an Ag2ZnIn(100) slab (I4/mmm, No. 139) (8.3 Å thick) was studied in r2SCAN+SOC, where its near-Fermi-level density of states (DOS, window half-width ≈ 0.2 eV) equals 0.351 states/eV per atom. The (001) surface of lacunar spinel V4GaSe8 (F-43m) (5.0 Å film) was studied in r2SCAN meta-GGA (remark: doubtful), where its largest local magnetic moment (spin contribution) equals 1.772 μB. Within mBEEF, a P atom occupying a N lattice site in CaNiN (calcium nickel nitride) (P42/mmc, No. 131) (substitution level 1/8) is found to have a near-Fermi-level density of states (DOS, window half-width ≈ 0.4 eV) of 0.487 states/eV per atom. The (11-20) surface of Ba2AuO2I (R-3m) (6.5 Å film) was studied in BEEF-vdW, where its surface energy γ equals 0.45 J m⁻². Within rVV10, a sheet of RhTeCl (C2/m) (2 layers) is found to have an E_vac − E_VBM of 5.44 eV. A Mn atom occupying a Cd lattice site in CdCN2 (cadmium cyanamide) (R-3m, No. 166) (x_Mn = 6.25%) was studied in HSE06 hybrid DFT, where its lattice parameter along the a axis equals 3.557 Å, its lattice constant c equals 14.48 Å, its ⟨d⟩ from the doped site to its 6 NNs equals 2.285 Å and its atomic volume change ΔΩ/Ω0 equals -0.783 %. Within PET-OMAD-S (machine-learned potential), Ba12AlZn2 (I4/m) is found to have a shear modulus (VRH average) of 6.77 GPa, a VRH-averaged elastic modulus E of 16.45 GPa, a C11 of 14.90 GPa, a C12 of 7.65 GPa, a C13 of 4.20 GPa and a C33 of 25.81 GPa. Within GGA-PBEsol, the (101) surface of MoSi2-type Ti2Pd (I4/mmm) (8.8 Å film) is found to have a near-Fermi-level density of states (DOS, window half-width ≈ 0.2 eV) of 1.096 states/eV per atom.